amorphous indium-zinc oxide (1:1 In:Zn), In atom (neighbours O at 2.13, 2.14, 2.15, 2.21, 2.23 and 2.40 Å; nearest metal Zn at 3.01 Å; 3.5 Å from the defect) at an O vacancy (charge +1; the missing O was bonded to 3 In; nearest metals In at 1.9 Å, In at 2.1 Å, In at 2.7 Å, Zn at 3.0 Å and Zn at 3.3 Å) / LAK on r2SCAN geometries (remark: a learned potential made the glass; this form is never the stable one in HSE06) / local s spin magnetization inside the PAW sphere -0.001 electrons / on-site p spin magnetisation within the PAW radius -0.002 electrons / local d spin magnetization in the PAW sphere 0.000 electrons
H loss from cyclic C(CHC)CCHCHCH* to cyclic C(CHC)CCCHCH* and adsorbed H on Al-terminated RuAl(100) / rev-vdW-DF2 (remark: this method missed its lab check) / reaction barrier measured from the adsorbed reactant 1.53 eV
Al(CH2CHCH2)(C2H5)2 adsorbed on Al/Co-terminated CoAl(110) / detailed balance with unit sticking on RPBE//rev-vdW-DF2 (remark: the same calculation in rev-vdW-DF2 missed its lab check on binding energies; a bond is so stretched that an adsorbate may be little more than its pieces) / lg(k_des/s⁻¹) at T = 200 °C 5.8 / lg(k_des/s⁻¹) at T = 300 °C 8.0 / lg(k_des/s⁻¹) at T = 400 °C 9.5
ferroelectric LiTaO3 (space group R3c), Gd on Li's site / DD-RSH-CAM (remark: 4f levels left out) / charge-state transition level (+2/+1) referenced to the VBM 6.21 eV / charge-state transition level (+2/+1) under the CBM 0.41 eV
bare copper(111), reaction acetone → C3H5O* + H* (by C-H scission), A = 0.88 nm² per cell / rev-vdW-DF2//r2SCAN+rVV10 (remark: r2SCAN+rVV10 missed its lab check on barriers) / reaction barrier from the adsorbed state 1.00 eV / ETS relative to the separated reactants 0.59 eV
SiO₂ on Si₀.₇₅Ge₀.₂₅(110) pseudomorphic to Si, interstitial H (charge -1; 8.5 Å into the Si0.75Ge0.25 from the interface; nearest its centre are H at 0.0 Å, Si at 1.6 Å and Si at 2.4 Å) in a stack / PBEsol on HSE06 geometries (remark: atoms' shifts narrowly missed their lab check; one small model of the interface) / defect-induced Si 2p BE shift in the initial-state approximation (one atom, 1.6 Å from the defect center) -0.45 eV / defect-induced Si 2p BE shift in the initial-state approximation (one atom, 2.4 Å from the defect center) -0.31 eV / average initial-state Si 2p BE shift due to the defect for 2 atoms 2.5 Å from its center -0.32 eV / defect-induced Si 2p BE shift in the initial-state approximation (one atom, 2.6 Å from the defect center) -0.46 eV / average initial-state Si 2p BE shift due to the defect for 2 atoms 2.7 Å from its center -0.42 eV / defect-induced Si 2p BE shift in the initial-state approximation (one atom, 2.8 Å from the defect center) -0.25 eV
isolated slab with 6 metal-atom layers built from bulk P21/c HfO₂ in the (1̄11) orientation, 1 Hf replaced by Be in the middle of the film, with 1 O vacancy, per 44 Å² cell, no adsorbates / one-shot HSE06 on r2SCAN+rVV10 orbitals and geometries (remark: not checked against measurements; the k-mesh can miss a band edge) / ionisation energy on the higher-vacuum-level side 7.55 eV / ionisation potential referenced to the lower of the two faces' vacuum levels 7.16 eV / electron affinity (E_vac − EC), higher-E_vac face 2.90 eV / EEA on the low-vacuum-level side of the slab 2.51 eV / calculated bandgap energy (counting any surface states) 4.65 eV
gas-phase dissociation Se(iPr)Cl → Se(iPr) + Cl / r2SCAN-D4//ωB97X-D3(BJ) (remark: not checked against measurements) / BDE(0 K) 2.73 eV
gas-phase dissociative electron attachment e⁻ + Al(allyl)Me2 → AlMe2 + allyl⁻ / B2GP-PLYP-D3(BJ)//ωB97X-D3(BJ) (remark: not checked against measurements) / thermochemical threshold Eth(0 K) 2.42 eV
electron-induced loss of a singly charged oxygen cation from gas-phase SiH₃O leaving neutral SiH₃ and 2 free electrons, parent molecule: siloxy radical / CCSD(T)//ωB97X-D3(BJ) (remark: not checked against measurements) / thermochemical threshold Eth(0 K) 18.01 eV
the gas-phase reaction Hf(OtBu)4 → Hf(OH)(OtBu)3 + Me2C=CH2 / transition-state theory on r2SCAN-D4//PBE0-D3(BJ) (remark: not checked against measurements) / log10(k∞/s⁻¹) at 200 °C -13.0 / log10(k∞/s⁻¹) at 300 °C -8.6 / log10(k∞/s⁻¹) at 400 °C -5.4
gaseous VO(OMe)3⁻, doublet, anion of: trimethoxooxovanadium / ωB97X-D3(BJ) / net atomic charge of vanadium in the Hirshfeld scheme 0.47 e / charge from Hirshfeld population analysis on the lone O bound to the central V -0.46 e / lowest charge on any coordinated methoxy group from Hirshfeld population analysis -0.35 e / most positive Hirshfeld (stockholder) charge on a coordinated methoxy group -0.33 e / Hirshfeld spin density on V 0.95 / Hirshfeld spin population on the terminal O atom bonded to the central V -0.05
reaction PtCl2(CO)2(g) + Si2H6(g) → PtSi(s) + SiCl2(g) + 2 CO(g) + 3 H2(g) / ωB97M-V with measured sublimation enthalpies and rev-vdW-DF2's formation energy of the solid (remark: this method missed its lab check) / change in enthalpy on reaction, ΔH, at 298 K -1.89 eV
gaseous SnCl2Br, name: bromodichlorotin / ωB97M-V//ωB97X-D3(BJ) / Cl 3p character of the orbital vacated on vertical ionization 27 % / Sn 5s character of the orbital vacated on vertical ionization 27 % / Sn 5p character of the orbital vacated on vertical ionization 24 % / Br 4p character of the orbital vacated on vertical ionization 18 % / root-mean-square radius of the orbital emptied on vertical ionisation 2.1 angstrom
densified amorphous SiO2, reaction Si-O + H2O → Si-OH + H-O of one molecule with one Si-O bond, at one 1.62 Å bond picked as typical, with the attacked Si bonded to 4 O, and the leaving O to 2 Si at an angle of 137° to the bond / transition-state theory on r2SCAN+rVV10 (remark: not checked against measurements; the glass is a bond-switching model; other bonds change too; includes the molecule's move from another atom, where it may react more easily; rough, as the saddle's unstable mode wasn't resolved; the attacked bond doesn't fully break; no tunnelling or back reaction) / log10 of the pre-exponential factor in s⁻¹ at 25 °C, including the zero-point contribution 13.7 / base-10 logarithm of the unimolecular rate constant in s⁻¹ for reaction of the pre-reactive complex at 400 °C -1.4 / log10 of the pre-exponential factor in s⁻¹ at 400 °C, including the zero-point contribution 13.5 / base-10 logarithm of the unimolecular rate constant in s⁻¹ for reaction of the pre-reactive complex at 900 °C 5.0 / log10 of the pre-exponential factor in s⁻¹ at 900 °C, including the zero-point contribution 13.6
Ni₃ZnB₂ (space group No. 12), relaxed using the r2SCAN functional, b the shortest axis and a the longest / HSE06 + Boltzmann transport with a constant mean free path (remark: not checked against measurements) / Δρ⊥/ρ0 (orbital, averaged over three axes, Bλ = 100 T·nm) 1.1 % / Δρ⊥/ρ0 (orbital, averaged over three axes, Bλ = 1000 T·nm) 35 % / orbital contribution to the longitudinal magnetoresistance at Bλ = 100 T nm, averaged over x, y and z 0.69 % / orbital contribution to the longitudinal magnetoresistance at Bλ = 1000 T nm, averaged over x, y and z 20 %
stepped Mo(110) with a single Mo adatom and a close-packed step having W at every second edge position / transition-state theory on RPBE with r2SCAN+rVV10's prefactor (remark: the same calculation in r2SCAN+rVV10 missed its lab check on barriers; the added element's arrangement is assumed) / step-edge diffusion hop rate per path along the lower side of the step at 25 °C 3.7 s⁻¹ / step-edge diffusion hop rate per path along the lower side of the step at 100 °C 940 s⁻¹ / step-edge diffusion hop rate per path along the lower side of the step at 250 °C 510000 s⁻¹ / step-edge diffusion hop rate per path along the lower side of the step at 400 °C 1.7e+07 s⁻¹
an isolated pair of neutral Kr and Nb atoms, lowest electronic state found, head-on collision, by centre-of-mass energy / scalar-relativistic Hartree-Fock (remark: not checked against measurements) / internuclear separation at closest approach for E = 1 eV 2.466 angstrom / internuclear separation at closest approach for E = 3 eV 2.157 angstrom / internuclear separation at closest approach for E = 10 eV 1.824 angstrom / internuclear separation at closest approach for E = 30 eV 1.513 angstrom / internuclear separation at closest approach for E = 100 eV 1.183 angstrom / internuclear separation at closest approach for E = 300 eV 0.902 angstrom
decomposition of surface-bound CH₃CH(CH₃)CH₃ to CH₃C(CH₃)CH₃* and H* on Ru/Si-terminated CsCl-type RuSi (110) / rev-vdW-DF2 / C-H separation at the saddle point for the dissociating bond 1.80 angstrom / ν_imag of the transition state (magnitude, slab frozen) 397 1/cm / Q_ads^TS (Bader, net) -0.16 e / ZPVE correction to the forward barrier height -0.13 eV
gas-phase dissociative electron attachment e⁻ + SnMeF3 → SnMeF2 + F⁻ / B2GP-PLYP-D3(BJ)//ωB97X-D3(BJ) (remark: not checked against measurements) / thermochemical threshold Eth(0 K) 1.48 eV
one N atom replacing one O atom in amorphous In-Ga-Zn oxide (In:Ga:Zn atomic ratio 4:1:1), O site, d(In–O) = 2.07, 2.10, 2.23 Å in the defect-free cell / HSE06 (remark: a learned potential made the glass; not checked against measurements, and a related check on crystals missed; one site in one model) / charge-state transition level (+1/−1) referenced to the VBM 2.09 eV
bare TiN(100) versus amorphous SiO2 with 4.1 OH per nm², initial uptake of bis(ethylbenzene)molybdenum after the inhibitor trimethoxy(propyl)silane (100 Pa; a layer with a one-molecule gap in each cell wherever it stays), precursor at 10 Pa / transition-state theory on optB88-vdW//r2SCAN+rVV10 (no better than guessing on published processes) (remark: r2SCAN+rVV10 missed its lab check on sticking probabilities; first steps on ideal surfaces, not a film's selectivity; one patch of a glass that a learned potential made; the limits are for a further step that takes 1 s or no time; the slab has a lower form; this approach missed its lab check on selectivity; uptake on SiO2 is rough; uptake on TiN(100) may be too high) / lower limit of the base-10 logarithm of the rate of uptake on TiN(100) relative to that on SiO₂ at 150 °C -6.6 / lower limit of the base-10 logarithm of the rate of uptake on TiN(100) relative to that on SiO₂ at 250 °C 6.1 / lower limit of the base-10 logarithm of the rate of uptake on TiN(100) relative to that on SiO₂ at 350 °C 5.1 / upper estimate of the log10 relative uptake rate, TiN (100) versus SiO₂, at 150 °C -3.4 / upper estimate of the log10 relative uptake rate, TiN (100) versus SiO₂, at 250 °C 14.9 / upper estimate of the log10 relative uptake rate, TiN (100) versus SiO₂, at 350 °C 14.8
the reaction RuO(dmbd)* → RuO* + dmbd* on Ru(10-15), dmbd: 2,3-dimethylbutadiene / rev-vdW-DF2 (remark: this method missed its lab check) / reaction barrier measured from the adsorbed reactant 0.28 eV
yttrium-doped wurtzite Al₀.₆₇Sc₀.₃₃N (16.7% of cation sites), (0001) thin film under -3% biaxial strain, one quasirandom Al₂₄Sc₁₆Y₈N₄₈ supercell, monodomain state / r2SCAN+rVV10 (remark: not checked against measurements) / piezoelectric stress constant e33 2.02 C/m2 / piezoelectric stress constant e31 -0.80 C/m2 / piezoelectric stress constant e15 -0.51 C/m2 / effective piezoelectric stress coefficient e31,f of a clamped film -2.05 C/m2
amorphous Ga₂O₃ (a-Ga₂O₃), Ga atom (neighbours O at 1.79, 1.85, 1.94 and 2.07 Å; nearest metal Ga at 3.01 Å; 2.43 Å from the defect) at an O vacancy (charge +2; the missing O was bonded to 3 Ga; nearest metals Ga at 2.4 Å, Ga at 2.5 Å, Ga at 2.6 Å, Ga at 3.5 Å and Ga at 3.5 Å) / LAK on r2SCAN geometries (remark: such values missed their lab check; a learned potential made the glass; includes a lasting rearrangement of the glass) / ⁷¹Ga quadrupole coupling constant (C_Q) 53.4 MHz / EFG asymmetry parameter η 0.61
the reaction CH2CCCHCHCHCO* → CH2CCCHCHCHC* + O* on Rh(211) / optB88-vdW//rev-vdW-DF2 (remark: the same calculation in rev-vdW-DF2 missed its lab check) / reaction barrier measured from the adsorbed reactant 0.94 eV
Ta + Tl system (two neutral atoms in free space), energies in the center-of-mass system, collision at zero impact parameter, lowest state found / scalar-relativistic PBE0 (remark: not checked against measurements; lacks spin-orbit coupling, which matters here) / internuclear separation at closest approach for E = 1 eV 2.198 angstrom / internuclear separation at closest approach for E = 3 eV 2.069 angstrom / internuclear separation at closest approach for E = 10 eV 1.838 angstrom / internuclear separation at closest approach for E = 30 eV 1.573 angstrom / internuclear separation at closest approach for E = 100 eV 1.276 angstrom
Cl-covered Al(100) at a coverage of 12.6 Cl atoms/nm², starting from the clean surface, surface area of 1.27 nm² per cell / r2SCAN+rVV10 (remark: a rebuilt layer, which a real surface needn't reach; from a provisional projection) / average ICOHP of the Cl-Al bonds for added Cl coordinated to 1 Al -7.02 eV / average covalent bond order ICOBI between Cl and Al for newly added Cl bonded to 1 Al 0.87
MeOH adsorbed on Ir(111), with a quarter layer of O in fcc hollows (2×2), coverage 0.98 per nm², intact / vdW-DF2 (remark: not checked against measurements) / adsorbate binding energy Eb (more negative = stronger binding) -0.66 eV
amorphous In-Ga-Zn oxide (In:Ga:Zn = 1:1:2), O atom (bonded to 2 In and 2 Zn; 3.85 Å from the defect) at interstitial H (charge -1; as a hydroxyl; nearest metals Ga at 2.3 Å, Zn at 2.4 Å, Zn at 2.5 Å, Ga at 2.6 Å and In at 2.8 Å) / r2SCAN (remark: not checked against measurements; a learned potential made the glass; metals trap two of the electrons, and in HSE06 such forms are almost never as stable as charge +1; includes a lasting rearrangement of the glass; without the cell's charged background, about 0.2 eV higher per unit of positive charge; with the core hole its sign may differ) / initial-state oxygen 1s core-electron binding energy minus its mean value in the film without defects -0.14 eV / O 1s BE shift (initial state only, same atom, defective minus pristine) -0.11 eV
gas-phase dissociative ionization e⁻ + Mo(CO)(CNMe) → Mo(CNMe) + CO⁺ + 2 e⁻, CNMe: methyl isocyanide / r2SCAN-D4//ωB97X-D3(BJ) (remark: not checked against measurements; a ground state's spin is unsure) / thermochemical threshold Eth(0 K) 15.56 eV
amorphous mixed oxide of indium, gallium and zinc in the atomic proportions 4:2:3, Zn atom (bonded to 3 O and 1 H; to 4 O without the defect; 2.07 Å from the defect) at an O vacancy holding one H (charge +1; as H on metal; the missing O was bonded to 2 In and 1 Zn; nearest metals In at 2.0 Å, Zn at 2.1 Å, In at 2.1 Å, Ga at 3.5 Å and In at 3.5 Å) / LAK on r2SCAN geometries (remark: such values missed their lab check; a learned potential made the glass) / ⁶⁷Zn quadrupole coupling C_Q (eQV_zz/h) 53.8 MHz